DFT results

Compound & Symmetry & System & Method & Remark & Result \\
\hline
5-fold site of α-AlF3(01-12) & - & top Al atom (originally bonded to 5 F) carrying 3 NH2 (the surface has 3 F fewer), A = 1.92 nm² per surface cell & r2SCAN+rVV10 & a state may be metastable & Bader charge on Al 2.57 e; total Bader charge of the ligands -2.38 e; outward relaxation of the Al atom 0.10 Å; bond length from the Al atom to its nearest bonded surface atom 1.77 Å; number of surface bonds retained by the Al atom 2 \\
hexagonal silicon nitride (Si3N4) & P63/m & isostructural with β-Si3N4, shear plane (10-10), shear direction [-12-10], remaining stresses relaxed & r2SCAN & - & strain normal to the shear plane at 1.4% shear strain 0.0 %; strain normal to the shear plane at 3.5% shear strain 0.0 %; strain normal to the shear plane at 7% shear strain 0.0 %; strain normal to the shear plane at 10.5% shear strain 0.0 %; strain normal to the shear plane at 14% shear strain -0.1 %; strain normal to the shear plane at 17.5% shear strain -0.2 % \\
amorphous oxide with a metal composition of In:Ga:Zn = 2:1:1 & - & O atom (bonded to 1 In, 1 Ga and 2 Zn; 3.24 Å from the defect) at interstitial H (charge -1; as a hydroxyl; nearest metals Zn at 2.5 Å, Zn at 2.6 Å, In at 2.6 Å, In at 2.8 Å and Ga at 2.8 Å) & LAK on r2SCAN geometries & such values missed their lab check; a learned potential made the glass; metals trap two of the electrons, and in HSE06 such forms are almost never as stable as charge +1; includes a lasting rearrangement of the glass & ¹⁷O C_Q -2.32 MHz \\
substrate-free Hf0.5Zr0.5O2 film 5 cation layers thick, cut parallel to the (111) plane of the monoclinic P21/c crystal & - & plane-by-plane Hf/Zr ordering, uncovered surfaces & r2SCAN+rVV10 & not checked against measurements; the k-mesh can miss a band edge & χ (bulk CBM, two-surface average) 3.00 eV \\
indium phosphide (InP) & - & Fe dopant on an In site (Fe_{In}), 1×10^20 uncharged defects per cm³, each with 5 unpaired electrons & HSE06 (partly with r2SCAN force constants) + T-matrix and Boltzmann transport & the same calculation in r2SCAN missed its lab check; leaves out scattering by the defect's spin or reorientation & average phonon-defect scattering rate at 0.5 THz due to force-constant changes only 0.011 ns⁻¹; average phonon-defect scattering rate at 1 THz due to force-constant changes only 0.24 ns⁻¹; average phonon-defect scattering rate at 1.5 THz due to force-constant changes only 1.6 ns⁻¹; average phonon-defect scattering rate at 2 THz due to force-constant changes only 11 ns⁻¹; average phonon-defect scattering rate at 3 THz due to force-constant changes only 4.9 ns⁻¹ \\
amorphous HfO2 with 6.7 OH per nm² & - & tetrakis(dimethylamido)hafnium adsorbed on a full inhibitor layer of (dimethylamino)trimethylsilane (bound by SiMe3(NMe2) + H* → SiC3H9* + C2H7N; 2.5 per nm²), less one molecule per cell,, 1.19 nm² cell & ωB97M-V//r2SCAN+rVV10 & not checked against measurements; one patch of a glass that a learned potential made & E_ads of the molecule (negative = bound) -1.15 eV \\
cassiterite (tin dioxide) & - & Y dopant on a Sn site (Y_{Sn}), net charge -1 per defect, number density 1 x 10^20/cm^3, scattering by free charge carriers excluded & HSE06 (partly with r2SCAN force constants) + T-matrix and Boltzmann transport & the same calculation in r2SCAN missed its lab check on dopants that give free carriers; the defect's scattering is probably a little low & in-plane (⊥ c) lattice thermal conductivity at 300 K 35.3 W m⁻¹ K⁻¹; lattice contribution to the thermal conductivity in the c direction at 300 K 52.9 W m⁻¹ K⁻¹ \\
amorphous oxide of In and Ga in the atomic ratio 1:5 & - & O atom (bonded to 3 Ga at 1.84 to 2.00 Å), quenched sample no. 1, free of defects & LAK on r2SCAN geometries & such values missed their lab check; a learned potential made the glass & ¹⁷O C_Q 4.08 MHz \\